At the r2SCAN on r2SCAN+rVV10 geometries level, a surface Co atom (bonded to 9 Co, and to C of the adsorbate; 0.1 Å above the adsorbate-free surface's top heavy atom; one of 2 alike) beside intact adsorbed aniline on clean Co(0001) (1.19 nm⁻² coverage) shows a Bader charge of Co (ground state) of 0.11 e, a Bader charge of Co (with the core hole, counting its charge) of 0.00 e, a local spin moment of Co (ground state) of 1.67 μB and a local spin moment of Co (with the core hole) of 0.38 μB.

According to r2SCAN on r2SCAN+rVV10 geometries, a surface Co atom (bonded to H and 7 Si; 0.6 Å below the adsorbate-free surface's top heavy atom) beside reacted B2H6 (split into B2H5 (on Co and Si) and H (on Co)) on bare CoSi2(111), ending in a Si-Co-Si trilayer (coverage 0.91 per nm²) (remark: other products may be lower) has a Bader charge of Co (ground state) of -0.96 e and a Bader charge of Co (with the core hole, counting its charge) of -0.71 e.